At the HSE06 hybrid DFT level, intermetallic LaHfNi<sub>2</sub> (Amm2) shows an average volume per atom of 19 A^3/atom.
At the rev-vdW-DF2 level, yttrium indium selenide (YInSe<sub>3</sub>) (R3m) (remark: without LO-TO splitting) shows a highest phonon wavenumber at q = 0 (without LO–TO splitting) of 236 cm-1.
According to r2SCAN+D3(BJ)-ATM, lutetium aluminum gallium nitride (Lu<sub>2</sub>Al<sub>2</sub>GaN<sub>5</sub>) (R-3m) (under uniaxial strain of -3.6% in the [1-100] direction) has an orientationally averaged electronic relative permittivity ε<sub>r</sub>,∞ of 7.088 and a polarization-averaged long-wavelength refractive index of 2.662.
At the WC level, lanthanum iron silicide (LaFe<sub>2</sub>Si<sub>2</sub>) (I4/mmm) shows a lowest optical phonon frequency at Γ (imaginary shown as negative) of 153.3 cm-1.
According to MACE-MPA-0 (machine-learned potential), zirconium aluminum nitride (Zr<sub>2</sub>AlN<sub>3</sub>) (Immm) has an average volume per atom of 11 A^3/atom.
At the CAM-B3LYP level, barium silver gold oxide (Ba<sub>2</sub>AgAuO<sub>4</sub>) (C2/m) shows a calculated band gap of 5.8 eV.
According to DFT (PBEsol), cesium lithium zinc telluride (CsLiZnTe<sub>2</sub>) (P3m1) has a calculated band gap of 0.8 eV.
According to DFT (PBEsol), intermetallic BaPtAl<sub>3</sub> (I4mm) has a near-Fermi-level density of states (DOS, window half-width ≈ 0.2 eV) of 0.542 states/eV per atom, a Voigt–Reuss–Hill shear modulus of 34.65 GPa, an E<sub>Hill</sub> of 90.05 GPa, an elastic stiffness constant C<sub>11</sub> of 119.1 GPa, an elastic stiffness constant C<sub>12</sub> of 35.00 GPa and an elastic stiffness constant C<sub>13</sub> of 61.75 GPa.